Calculated properties

1. clean ruthenium (0001) surface, reaction MoO2Cl2 → MoO2Cl* + Cl* at a full inhibitor layer of pyridine (bound by pyridine → pyridine*; 2.5 per nm²), 1.57 nm² cell: rev-vdW-DF2//r2SCAN+rVV10 (remark: not checked against measurements; the inhibitors move aside, over an unknown barrier) reaction energy before product desorption, relative to the separated reactants -2.60 eV
2. amorphous InGaZnO4 quenched at 270 K/ps, Zn atom (bonded to 4 O; 3.94 Å from the defect) at an O vacancy holding one H (charge -1; as H on metal; the missing O was bonded to 2 In and 2 Zn; nearest metals Zn at 1.9 Å, In at 2.0 Å, In at 2.5 Å, Zn at 2.8 Å and In at 3.5 Å): LAK on r2SCAN geometries (remark: such values missed their lab check; a learned potential made the glass; metals trap two of the electrons, and in HSE06 such forms are almost never as stable as charge +1; includes a lasting rearrangement of the glass) electric quadrupole interaction constant C_Q(⁶⁷Zn) 24.1 MHz
3. amorphous HfO2 with 6.7 OH per nm², MoF6 adsorbed, 1.19 nm² cell: transition-state theory on optB88-vdW//r2SCAN+rVV10 (remark: not checked against measurements; includes a rearrangement of the surface; one patch of a glass that a learned potential made) E_a(molecular desorption, 250 °C) in the Arrhenius rate law 2.17 eV, log10 k_des (k_des in s⁻¹) for desorption of the intact molecule at 150 °C -8.5, log10 k_des (k_des in s⁻¹) for desorption of the intact molecule at 250 °C -3.5, log10 k_des (k_des in s⁻¹) for desorption of the intact molecule at 350 °C -0.1, log10 k_des (k_des in s⁻¹) for desorption of the intact molecule at 450 °C 2.3
4. clean Si(100)-p(2×2) surface with asymmetric dimers, Si atom (bonded to 2 F, and to 2 Si of the surface) of intact adsorbed SiF2, coverage 0.85 per nm²: r2SCAN ΔSCF on r2SCAN+rVV10 geometries (remark: its lab check passed, but had no case like this) BE(Si 2p3/2) relative to E_vac of the surface prior to adsorption (single-line experimental calibration) 106.56 eV, Si 2p3/2 BE shift from the substrate signal 2.31 eV, ΔBE_initial(Si 2p3/2) vs. substrate peak 1.56 eV, final-state term of ΔE_B(Si 2p3/2) relative to the substrate peak 0.75 eV
5. tantalum metal [Im-3m, cubic], lithium on the tantalum sublattice at the γ_us configuration for (110) slip by 1/2[1-11]: DFT-r2SCAN (remark: not checked against measurements) ΔE_seg (site adjacent to the fault plane, nearest position, negative = segregation favored) -0.230 eV, Δγ per 1% of sites (dilute random solution estimate) -11.8 mJ/m²
6. aluminum nitride [P6_3mc, hexagonal], ordered alloy formed by replacing 1 out of every 4 Al atoms with Sc, wurtzite structure, neutral Al3ScN4 cell of symmetry P3m1, Sc fills whole (0001) planes, in tension along [0001], other stresses relaxed: DFT-r2SCAN relative change in volume ΔV/V_0 under 15% tensile strain 10.5 %, relative change in volume ΔV/V_0 under 16.5% tensile strain 12.0 %, relative change in volume ΔV/V_0 under 17.5% tensile strain 12.9 %, relative change in volume ΔV/V_0 under 18.8% tensile strain 14.3 %, relative change in volume ΔV/V_0 under 20% tensile strain 16.1 %
7. wurtzite GaN with Mg on 33.3% of the cation sites and Nb on 16.7% of the cation sites, stress-free, one quasi-random Ga24Mg16Nb8N48 cell, lowest unconstrained path found for polarization reversal in 48 formula units: DFT-r2SCAN (remark: not checked against measurements) polarization reversal barrier 54.1 meV per formula unit
8. H atom transfer from adsorbed C2H6 to the Al-terminated RuAl(100) surface, leaving C2H5*: rev-vdW-DF2 C–H distance in the transition state, breaking bond 1.53 Å, magnitude of the TS imaginary frequency with the slab atoms held fixed 1336 cm-1, net Bader charge of the adsorbate at the transition state -0.63 e, ΔZPE‡ (forward) -0.16 eV